First-principles data

formula  case  method  remark  energy of the solute at its most stable segregation site minus that on a substitutional site in bulk RuAl [eV]
S substituting for Ru at the coincidence interface of RuAl(110) with N-terminated TiN(111)  one solute atom per 1.64 nm², matched at 13:21 surface cells, rotated by 11.3°, TiN strained by 1.7% and -1.2%  GGA-PBEsol  not checked against measurements; an idealized interface, with no sites tried inside the TiN  -1.43
Cl substituting for Al at the Σ3 (112)[1-10] symmetric tilt grain boundary in CsCl-type RuAl  one solute atom per 0.87 nm²  r2SCAN meta-GGA  not checked against measurements; the host has moments that may be an artifact  -0.87